Simulation summary

With LAK with a full core hole on r2SCAN geometries, we obtain for an O atom (of a hydroxyl; neighbours Zn at 2.00 Å (which has 4 O), In at 2.17 Å (6 O), In at 2.24 Å (6 O); H at 1.020 Å; 1.02 Å from the defect) at interstitial H (charge +1; as a hydroxyl; nearest metals Zn at 2.3 Å, Zn at 2.4 Å, In at 2.4 Å, Zn at 2.4 Å and In at 2.8 Å) in amorphous indium-zinc oxide (1:2 In:Zn) (broadening width 1 eV, energies corrected to reproduce the experimental peak in ZnO) (remark: not checked against measurements; a learned potential made the glass) a cross section at the 1st of 2 maxima in the O K-edge NEXAFS spectrum of 0.76 Mb and an oxygen K-edge photoabsorption cross section at peak 2 of 2 of 1.61 Mb.